First-principles data

compound  symmetry  system  method  remark  electron-wind coefficient K = Z*_wind ρ for current along the jump (negative for a push along the electron flow) [μΩ-cm]
Rh  Fm-3m  jump of one solute Ag atom into a neighboring Rh vacancy, 2.69 Å jump with fractional vector 0, 0.5, 0.5  LAK + a wind-force scattering model  the same calculation in r2SCAN missed its lab check; the calculated sign isn't robust; its sign is often wrong in transition metals  1